Calculated properties

PBEsol predicts that Ga5 N3 S2 Se1 (Pmm2) has a ΔH_mix relative to Ga₅N₃Se₃ (Pmm2) and Ga₅N₃S₃ (Pmm2) of -10.97 meV per atom.